DFT results

According to DFT (r2SCAN), GeHfO8SiZr (I-4m2, No. 119) (remark: doubtful: it includes the strain energy of another functional's geometry) has a HfZrSi2O8–HfZrGe2O8 mixing energy (I-4m2 endmembers as reference) of 7.721 meV/atom.